Simulation summary

1. non-crystalline In-Ga oxide of metal composition In:Ga = 1:2, O atom (neighbours Ga at 1.80 Å (which has 3 O), Ga at 1.85 Å (4 O), In at 2.25 Å (5 O); 5.47 Å from the defect) at an O vacancy holding one H (charge 0; as H on metal; the missing O was bonded to 2 In and 2 Ga; nearest metals Ga at 1.7 Å, Ga at 2.3 Å, In at 2.4 Å, In at 2.6 Å and Ga at 3.6 Å): r2SCAN meta-GGA (remark: not checked against measurements; a learned potential made the glass; it may ionize in a larger cell; this form is never the stable one in HSE06) oxygen-17 isotropic hyperfine coupling (HFC) -134 MHz, smallest-magnitude principal value of the ¹⁷O hyperfine tensor -117 MHz, principal value of A(¹⁷O) with the second-largest magnitude -118 MHz, largest-magnitude principal component of the oxygen-17 hyperfine interaction -168 MHz
2. In-Ga-Zn oxide (amorphous, 1:4:1 metal atomic ratio), O atom (neighbours Ga at 1.98 Å (which has 6 O), Ga at 1.99 Å (4 O), In at 2.12 Å (4 O), In at 2.20 Å (5 O); 2.56 Å from the defect) at an O vacancy holding one H (charge 0; as H on metal; the missing O was bonded to 1 In and 2 Ga; nearest metals Ga at 1.7 Å, Ga at 2.1 Å, In at 3.0 Å, Ga at 3.2 Å and Ga at 3.3 Å): r2SCAN meta-GGA (remark: not checked against measurements; a learned potential made the glass; it may ionize in a larger cell; this form is never the stable one in HSE06) oxygen-17 isotropic hyperfine coupling (HFC) -100 MHz, smallest-magnitude principal value of the ¹⁷O hyperfine tensor -87.0 MHz, principal value of A(¹⁷O) with the second-largest magnitude -87.0 MHz, largest-magnitude principal component of the oxygen-17 hyperfine interaction -126 MHz